Q: What does DFT-PBEsol give for tetragonal RhLaMgGe2(100) surface (I-4m2, no. 119) (12.5 Å thick film)?
A: The density of states within about 0.2 eV of the Fermi energy is 0.603 states/eV per atom.